DFT results

Within r2SCAN, regular Zn-O bonding site near the all-amorphous interface of Al$_2$O$_3$ on InGaZn$_4$O$_7$ (0.2 Å into the amorphous Al2O3 from interface 1, total charge 0, reaction: among the atoms of Zn-O + HF, a step that breaks Zn-O, O-H, O-Al, Al-O, Al-O, Al-O, Al-O and F-H and forms Ga-O, O-Al, O-Al, O-Al, Al-O, Al-F, Al-O, Al-O, Al-O, Al-F, Al-O and O-H) (remark: one path at one site in one model; a more direct path may be much lower; an end point may not be fully relaxed; more than one step, with one saddle converged; not checked against measurements) is found to have a TS energy referenced to the separated reactants, neutral site and gas-phase HF of 0.46 eV.